Formula; Symmetry; Method; Result
Cs3Ag2PbBr9; P-3m1; r2SCAN+rVV10; "number of 5p electrons per cesium atom in filled states 6.0; centroid of the occupied Cs 5p PDOS (EF = 0) -7.36 eV; number of 4d electrons per silver atom in filled states 9.7; centroid of the occupied Ag 4d PDOS (EF = 0) -3.44 eV; number of 6s electrons per lead atom in filled states 1.8; centroid of the occupied Pb 6s PDOS (EF = 0) -7.32 eV"
Sc4RhAu2Zn; R-3m; r2SCAN; "position of the reflectivity dip 500 nm; reflectance at the local minimum of the reflection spectrum 33 %"
Ca3RhGa3; C2/m; r2SCAN; calculated E_gap 0.0 eV
epsilon-VO(PO4); Cc; r2SCAN; energy offset between the first and second valence bands 0.17 eV